Simulation summary

Task: estimate the r²SCAN result for an In-for-Ga substitution paired with a F-for-N substitution (InGa–FN) in wurtzite gallium nitride in P6$_{3}$mc, no. 186 (charge +2) (remark: such values missed their lab check).
Answer: initial-state contribution to the N 1s XPS binding-energy shift from the pristine crystal, averaged over 3 atoms 2.6 Å from the defect centre 0.80 eV, defect-induced change in the 1s binding energy of one nitrogen atom 3.0 Å from the center of the defect (initial-state model, relative to the perfect crystal) 1.05 eV, initial-state contribution to the N 1s XPS binding-energy shift from the pristine crystal, averaged over 4 atoms 3.3 Å from the defect centre 0.98 eV, initial-state contribution to the N 1s XPS binding-energy shift from the pristine crystal, averaged over 2 atoms 3.8 Å from the defect centre 0.93 eV and initial-state contribution to the N 1s XPS binding-energy shift from the pristine crystal, averaged over 2 atoms 4.0 Å from the defect centre 0.91 eV

Task: estimate the r²SCAN result for a Zr-for-Al substitution paired with a Sc-for-Al substitution (ZrAl–ScAl) in w-aluminum nitride (charge +1) (remark: such values missed their lab check).
Answer: defect-induced change in the 1s binding energy of one nitrogen atom 4.2 Å from the center of the defect (initial-state model, relative to the perfect crystal) 0.84 eV